DFT results

A Rh_Ir center in IrNiCuS4 (space group Imma) (1/4 substitution) was studied in HSEsol (remark: doubtful: the average over energy may be far from the value at the Fermi level itself, and can even change the other way), where its density of electronic states g(E) within roughly 0.4 eV on either side of the Fermi level equals 0.213 states/eV per atom.

In substituting for Sc (5-fold site) in Sc2Te (space group I4/mmm) (1 in 20) was studied in DFT-r2SCAN, where its density of electronic states g(E) within roughly 0.4 eV on either side of the Fermi level equals 0.920 states/eV per atom.

Within DFT-r2SCAN, Sc2TeSe (space group R3m) is found to have a density of electronic states g(E) within roughly 0.4 eV on either side of the Fermi level of 0.440 states/eV per atom.

Within r2SCAN+rVV10, InAgMg14 (space group P4/mmm) is found to have a density of electronic states g(E) within roughly 0.4 eV on either side of the Fermi level of 0.393 states/eV per atom.

Within r2SCAN+rVV10, a Ga_Ge center in MnLaGe (space group P4/nmm) (1/8 substitution) is found to have a density of electronic states g(E) within roughly 0.4 eV on either side of the Fermi level of 0.589 states/eV per atom, a DOS spin polarization near EF of -33.58 %, a net spin magnetization integrated over the cell of 30.87 μB and a maximum atom-resolved spin moment of 4.039 μB.

Within v2-sregTM, Pt3Ti2Hf3 (space group P63/mcm) is found to have a density of electronic states g(E) within roughly 0.4 eV on either side of the Fermi level of 0.904 states/eV per atom.

Within HSE12, a Bi_i[0] center in ikunolite (Bi4S3) (28 atoms per supercell) is found to have a density of electronic states g(E) within roughly 0.4 eV on either side of the Fermi level of 0.145 states/eV per atom.

Within DFT-r2SCAN, Mo3Ti3Ge2Si (space group P31m) is found to have a density of electronic states g(E) within roughly 0.4 eV on either side of the Fermi level of 0.732 states/eV per atom.

Within vdW-DF-C09, AuInSr2N2 (space group P4mm) is found to have a density of electronic states g(E) within roughly 0.4 eV on either side of the Fermi level of 0.693 states/eV per atom.

Within DFT-r2SCAN, a V_C[0] center (site 1 of 4) in NbHf6C7 (space group R-3m) (42 atoms per supercell) is found to have a density of electronic states g(E) within roughly 0.4 eV on either side of the Fermi level of 0.173 states/eV per atom.

Within DFT-PBEsol, neutral antisite vanadium on the Fe sublattice in PtFeRuV (space group Pmmm) (32 atoms per supercell) (remark: doubtful) is found to have a density of electronic states g(E) within roughly 0.4 eV on either side of the Fermi level of 0.888 states/eV per atom, a DOS spin polarization near EF of -15.98 %, a net spin magnetization integrated over the cell of 8.771 μB and a maximum atom-resolved spin moment of 1.915 μB.

AlTi5 (space group Cmmm) was studied in DFT-PBEsol (remark: doubtful: it relaxed to a cell whose proportions differ from the given one's by over 8%), where its density of electronic states g(E) within roughly 0.4 eV on either side of the Fermi level equals 1.258 states/eV per atom.

YAlSn2 (space group P4/mmm) was studied in DFT-HSE06, where its density of electronic states g(E) within roughly 0.4 eV on either side of the Fermi level equals 0.399 states/eV per atom.

Rh3Nb (space group Pm-3m) was studied in LDA (VWN), where its density of electronic states g(E) within roughly 0.4 eV on either side of the Fermi level equals 0.636 states/eV per atom.

An Au_Sn center in paolovite (SnPd2) (1/8 substitution) was studied in DFT-HSE06, where its density of electronic states g(E) within roughly 0.4 eV on either side of the Fermi level equals 0.245 states/eV per atom.

A Ti_Sb[0] center in SnNiTi10Sb4 (space group C2) (32 atoms per supercell) was studied in DFT-r2SCAN, where its density of electronic states g(E) within roughly 0.4 eV on either side of the Fermi level equals 0.983 states/eV per atom.